Within GGA-PBE, a sheet of MoSSe is found to have a mean in-plane Young's modulus of the sheet of 113.3 N/m.
Within TPSS, Ga5PAs4 (space group #160) (remark: doubtful: it includes the strain energy of another functional's geometry) is found to have an energy of formation of -0.35 eV/atom.